{"compound": "Sr5MgIn4", "space_group": "P4/mmm", "system": "(110) surface, 5.7 Å film", "method": "PET-OMat-S (machine-learned potential)", "surface energy [J/m²]": 0.37}
{"compound": "Fe2Co2Ni", "space_group": "I4mm", "system": "(100) surface, 3.7 Å film", "method": "HSEsol", "remark": "doubtful: it includes the strain energy of another functional's geometry", "surface energy [J/m²]": 2.38}